With BEEF-vdW on rev-vdW-DF2 geometries, we obtain for an ordered monolayer of the alkene C13H26 (Si-H* + R-CH=CH2 → Si-CH2CH2R*, R = undecyl) on Si(111) with every atop Si site capped by one H atom (surface density 3.13 molecules per nm², 2 in each cell) (remark: not checked against measurements) a ΔE_rxn per molecule (vs uncoated surface + gas, negative if favourable) of -1.84 eV. With HISS, we obtain for the Li_Ga defect in wurtzite GaN in P63mc (total magnetic moment 2 μB for q = 0 and 1 μB for q = -1) (remark: from an extrapolated curve; such barriers missed their lab check, and real ones can be far lower) a classical barrier for electron capture at charge state 0 (configuration-coordinate diagram) of 1.26 eV and an E_b,p (classical, CC diagram, q = -1 before capture) of 0.03 eV. With r²SCAN+rVV10//rev-vdW-DF2, we obtain for acac adsorbed on Ru(0001) (acac: acetylacetonate) (remark: the same calculation in rev-vdW-DF2 missed its lab check) a formation energy relative to CH4(g), H2O(g) and H2(g) of 3.91 eV. Calculations on C6H5O⁻ dissolved in water (singlet; ligand, in any protonation state: phenolate) with ωB97M-V/SMD//B3LYP-D4 with no outer waters yield a highest occupied molecular orbital (HOMO) energy of -7.288 eV, a LUMO energy (may be a diffuse state) of 1.332 eV, an implicit-solvent free energy of solvation of -264.6 kJ/mol and a molecular dipole moment referenced to the center of mass of 8.32 D.